DFT results

Crystal	Space group	Theory	Shear modulus [GPa]	Modulus of elasticity [GPa]
Co2In2GeO8	C2/m, no. 12	r2SCAN meta-GGA	72	192